{"compound": "K2CdSnS4", "space_group": "I-42m", "system": "(001) surface, 6.7 Å film", "method": "DFT-r2SCAN", "ionisation energy [eV]": 6.40}
{"compound": "chalcopyrite zinc germanium nitride (110)", "system": "9.6 Å thick film", "method": "DFT-PBEsol", "ionisation energy [eV]": 5.89}